First-principles data

When the (110) surface of Ti₂Cd (#139) (slab thickness = 4.1 Å) is calculated with PBE, the surface energy γ is 1.48 J m⁻².

We ran PET-OMat-S (machine-learned potential) on the (101̄0) surface of wurtzite aluminum nitride (slab thickness = 8.1 Å) and found that its surface energy γ is 2.14 J m⁻².

We ran PBEsol on the (100) surface of HfCoNiSi₂ (#119) (slab thickness = 3.7 Å) and found that its surface energy γ is 2.38 J m⁻².

We ran PET-MAD-S 1.6 (machine-learned potential) on the (100) surface of marcasite-type RuAs2 (Pnnm) (13.6 Å film) and found that its surface energy γ is 2.10 J m⁻².

We ran PET-OMat-S (machine-learned potential) on the (001) surface of FeSi-type RuGe (slab thickness = 7.2 Å) and found that its surface energy γ is 1.63 J m⁻².

When the (0001) surface of rhombohedral lanthanum oxyfluoride (slab thickness = 20.1 Å) is calculated with PBEsol, the surface energy γ is 0.90 J m⁻².

When the (001) surface of YNbO₄ (yttrium niobate) (#13) (slab thickness = 5.3 Å) is calculated with MACE-MPA-0 (machine-learned potential), the surface energy γ is 0.75 J m⁻².

We ran MACE-MPA-0 (machine-learned potential) on the (11-20) surface of AlVC2 (P3m1) (8.5 Å film) and found that its surface energy γ is 2.02 J m⁻².